First-principles data

In3GaSe2S2 (R3m) by r²SCAN+rVV10 → calculated smallest direct gap 1.086 eV
KMgAs (P4/nmm) by HSE06 → calculated band gap 2.0 eV
ZrAgZn2 (Fm-3m) by PET-OMat-S (machine-learned potential) → bulk modulus 102 GPa
Hf3SSe4Te (P3m1, no. 156), +1% [11-20] uniaxial strain, lateral dimensions fixed by vdW-DF3-opt1 → density of states within about 0.2 eV of the Fermi level 0.190 states/eV per atom